1. O9Rb6Te2 (C2/c): r2SCAN + SOC spin splitting ΔE_VB 0.00 meV, α (VB spin splitting) 0.00 eV Å, spin splitting Δ_CB 0.00 meV, spin-splitting coefficient α for conduction electrons 0.00 eV Å
2. Al8VW2 (C2/m): r2SCAN formation enthalpy -0.23 eV per atom